| Crystal | Space group | Case | Theory | Result |
|---|---|---|---|---|
| Y2Pt3PdAl2 | P3m1 | - | rev-vdW-DF2 | density of states within about 0.2 eV of the Fermi level 0.531 states/eV per atom |
| VScN2 | R-3m, #166 | - | LDA | density of states within about 0.2 eV of the Fermi level 0.468 states/eV per atom; mean Fermi velocity 3.398 10⁵ m/s |
| Ga4Pt3Ca | P4/mmm, #123 | lattice fixed to that of SrPt3Ga4 | r²SCAN | density of states within about 0.2 eV of the Fermi level 0.400 states/eV per atom |
| WCrV | I4mm, #107 | - | PBEsol | density of states within about 0.2 eV of the Fermi level 0.469 states/eV per atom; mean Fermi velocity 6.211 10⁵ m/s; shear modulus (Hill average) 112.0 GPa; Young's modulus (Hill average) 294.9 GPa; elastic constant C11 473.7 GPa; elastic constant C12 158.4 GPa |
| ordered Sn0.25Ge0.125Si0.625 | P3m1, #156 | -0.8% biaxial strain parallel to (0001) | OFR2 | density of states within about 0.2 eV of the Fermi level 0.085 states/eV per atom; energy relative to the unstrained cell 1.780 meV/atom; mean in-plane stress, positive in tension -1.371 GPa |
| Sc4C2SSe | P-6m2 | - | PBEsol | density of states within about 0.2 eV of the Fermi level 0.106 states/eV per atom; shear modulus (Hill average) 92.25 GPa; Young's modulus (Hill average) 223.7 GPa; elastic constant C11 244.4 GPa; elastic constant C12 70.78 GPa; elastic constant C13 68.19 GPa |
| MoP | P-6m2 | +0.5% biaxial strain in the (0001) plane | MS2 | density of states within about 0.2 eV of the Fermi level 0.399 states/eV per atom; mean Fermi velocity 6.058 10⁵ m/s; energy relative to the unstrained cell 0.864 meV/atom; mean in-plane stress, positive in tension 1.883 GPa |
| Zn3AuNi2 | P4/mmm, #123 | - | HISS | density of states within about 0.2 eV of the Fermi level 0.250 states/eV per atom |